Computed values

1. table salt (NaCl), (110) facet, 8.1 Å slab: HSE06@PBE calculated band gap 5.60 eV; vs expt.: bulk NaCl (Fm-3m): band gap = 8.6 eV (298 K)